Computed values

## Mg12In3Sn (space group P4/mmm)
r²SCAN results
mean atoms-in-molecules (AIM) charge on Mg: 1.15 e
mean atoms-in-molecules (AIM) charge on In: -3.43 e
mean atoms-in-molecules (AIM) charge on Sn: -3.47 e

## Sr<sub>2</sub>Au<sub>4</sub>Zn<sub>3</sub>Al (space group P-4m2)
r²SCAN results
free-carrier plasma energy without interband screening: 4.65 eV
lowest of the three principal unscreened plasma energies: 3.56 eV
energy of the lowest plasmon mode: 8.52 eV
plasmonic FOM (−Re ε/Im ε) at 633 nm: 0.84
solar absorptivity of the opaque material: 28 %
visible transmittance T<sub>vis</sub> at a film thickness of 10 nm: 28 %

## LaSiTe3 (space group P21/c)
r²SCAN+rVV10 results
distance between nearest silicon atoms: 2.31 Å
distance between the nearest silicon and tellurium atoms: 2.49 Å
distance between the nearest lanthanum and tellurium atoms: 3.25 Å

## CoGeS (space group P21/c)
r²SCAN results
elastic stiffness C11: 283 GPa
elastic stiffness C12: 61.6 GPa
elastic stiffness C13: 61.4 GPa
elastic stiffness C22: 326 GPa
elastic stiffness C23: 54.8 GPa
elastic stiffness C33: 288 GPa

## LiGdRhSb (space group F-43m), 121Sb nuclear gamma resonance (NGR) spectrum
r²SCAN results
isomer shift (IS) at the Sb site relative to InSb: 2.43 mm/s
e²qQ for Sb: -0.02 mm/s
EFG tensor eigenvalue V<sub>zz</sub> for Sb: 0.042 ×10²¹ V/m²
EFG asymmetry parameter η at the Sb site: 0.00

## BaPd<sub>3</sub>Zn<sub>2</sub> (space group P6/mmm)
r²SCAN results
ρλ product along the least favorable axis: 28.4 ×10⁻¹⁶ Ω m²

## KY<sub>2</sub>MnO<sub>5</sub> (space group Immm)
HSE results
computed energy gap: 2.27 eV

## NbMo (space group Pm-3m)
r²SCAN results
partial DOS of Nb 4d states at E<sub>F</sub> per eV and Nb atom: 0.36
partial DOS of Mo 4d states at E<sub>F</sub> per eV and Mo atom: 0.52

## Mg<sub>5</sub>Au<sub>6</sub>Sn (space group Cmmm)
r²SCAN results
absorptive part ε<sub>2</sub> of the interband dielectric function averaged from 800 to 2500 nm: 64

## La<sub>4</sub>Sb<sub>2</sub>AsTe (space group P2/m)
r²SCAN+rVV10 results
density of electronic states at ε<sub>F</sub>: 0.28 per eV per atom

## Ru<sub>4</sub>RhGa<sub>5</sub> (space group P4/mmm)
r²SCAN results
rigidity modulus: 102 GPa
E-modulus: 265 GPa
lateral contraction ratio ν: 0.30
theoretical density: 10.5 g/cm3
bulk modulus: 223 GPa
universal anisotropic index: 0.10

## FeTe2 (space group C2/m)
r²SCAN results
distance between the nearest iron and tellurium atoms: 2.62 Å

## Sc8Cu2In (space group C2/m)
r²SCAN results
remark: metallic, and in good metals electrons carry most of the heat
B/G: 2.19
longitudinal speed of sound: 5.09 km/s
transverse acoustic velocity: 2.71 km/s
average sound speed v<sub>avg</sub>: 3.03 km/s
Debye temp.: 324 K
κ<sub>min</sub>: 0.76 W/mK

## Sc<sub>3</sub>FeAl<sub>3</sub>Sn<sub>2</sub> (space group P-62m)
r²SCAN results
Sc 3d electron count per atom (filled states): 1.9
centroid of the occupied Sc 3d PDOS (E<sub>F</sub> = 0): -1.80 eV
Fe 3d electron count per atom (filled states): 7.0
centroid of the occupied Fe 3d PDOS (E<sub>F</sub> = 0): -1.55 eV
Al 3p electron count per atom (filled states): 2.3
centroid of the occupied Al 3p PDOS (E<sub>F</sub> = 0): -3.35 eV

## Ta<sub>3</sub>Se<sub>2</sub>S<sub>4</sub> (space group P3m1)
r²SCAN+rVV10 results
normalized volume derivative of the magnetic moment, (V/M)(dM/dV): 0.38
bulk modulus: 35.3 GPa

## BaPt<sub>5</sub>Sn<sub>2</sub> (space group Immm)
r²SCAN results
bandwidth of hyperbolic dispersion: 0.00 eV
absorptive part ε<sub>2</sub> of the interband dielectric function averaged from 800 to 2500 nm: 39